DFT results

formula  space group  system  method  remark  electron work function [eV]  experiment
(1 1 0) AlPd2SbTi2 surface  I-42d, no. 122  4.3 Å thin film  PBEsol  -  4.2  -
(1 0 0) Ag4Au5 surface  I4/mmm, no. 139  13.0 Å thin film  PBEsol  -  4.8  -
In3GaN4  R-3m  (11-20) surface, 4.8 Å film  PBEsol  doubtful  4.6  -
Au4Ag3Sn2  C2/m  (100) surface, 8.7 Å film  PBEsol  doubtful: the cells may differ in a second way, such as a distortion that only some of them made, so their differences needn't come from the stated change  4.3  -
Au4Rh  -  thin (101)-oriented layer, approx. thickness: 10 Å, orientation: {531} (parent cubic basis), substitution: Pt for outermost Au  BEEF-vdW  -  5.7  -
(10-10) Cu5In4Ni3 surface  P-3m1, no. 164  3.7 Å thin film  r²SCAN  -  4.3  -
Nb (niobium metal)  P63/mmc, no. 194  (10-10)-oriented surface, 14.1 Å thin film  r²SCAN  -  4.0  Nb (bcc, Im-3m): work function = 4.3 eV
(1 0 0) AuSb2Sn4 surface  C2/m, no. 12  11.9 Å thin film  r²SCAN  -  4.1  -
(0 0 1) AgBa2O4 surface  I4/mmm, no. 139  19.3 Å thin film  optB86b-vdW  -  3.7  -
(11-20) CoCu3In6 surface  P3m1, no. 156  6.7 Å thin film  HSE06  -  4.3  -
(0 0 1) YZn6Zr5 surface  Immm, no. 71  14.1 Å thin film  r²SCAN  -  4.1  -
(0 0 1) PtV11 surface  Immm, no. 71  6.2 Å thin film  r²SCAN  -  4.8  -